Simulation summary

WSn2S6 (space group C2/m), +2% uniaxial strain along [010], other dimensions held | LDA | calculated energy band gap: 0.00 eV